Computed values

Li5TlO4 (P42/nmc), Mg on Tl's site, in the growth that favours it most by r2SCAN with HSE06 band edges → ΔEf(q = +1) with the Fermi energy at the VBM 2.10 eV, ΔEf(q = 0) with the Fermi energy at the VBM 1.86 eV, ΔEf(q = -1) with the Fermi energy at the VBM 3.06 eV
intermetallic Sc3Ag4 (1 1 0) (I4/mmm, tetragonal), outermost layer Sc3Ag4, subsurface Sc3Ag4 by DFT (r2SCAN) → surface energy 1.21 J m⁻²
Sr2SnGe (strontium tin germanide) (P21/m, monoclinic), (1 0 0) slab, outermost layer Sn, subsurface Sr by DFT (r2SCAN) → workfunction 3.41 eV
InGa3N4 (indium gallium nitride) (Cm, monoclinic), N-on-In antisite defect by r2SCAN with HSE06 band edges → free-to-bound emission linewidth at room temperature (hole capture in charge state 0) 0.39 eV
Ruddlesden-Popper K3Zn2F7, Zn-on-K antisite defect, site 4e at 0 0 0.18, in the growth that favours it most by r2SCAN with HSE06 band edges → ΔEf(q = +1) with the Fermi energy at the VBM -2.30 eV, ΔEf(q = 0) with the Fermi energy at the VBM 2.54 eV, ΔEf(q = -1) with the Fermi energy at the VBM 6.90 eV
K1 P3 Si2 (C2/c, monoclinic), P-site C, site 8f at 0.15 0.32 0.82, in the growth that favours it most by r2SCAN with HSE06 band edges (remark: further charges may be stable) → ΔEf(q = +1) with the Fermi energy at the VBM 2.32 eV, ΔEf(q = 0) with the Fermi energy at the VBM 1.75 eV, ΔEf(q = -1) with the Fermi energy at the VBM 2.54 eV
Mg0.938Ni0.062S (Fm-3m, cubic), configurationally random alloy by DFT (r2SCAN) → E_f -1.59 eV per atom
Ba8ZrTi7O24 (barium zirconium titanium oxide) (I4mm, tetragonal), (1 1 0) slab, outermost layer a half-occupied layer of O, subsurface Ba4ZrTi3O4, from the bulk band edges by hybrid DFT (HSE06) → valence band maximum below the vacuum level 6.97 eV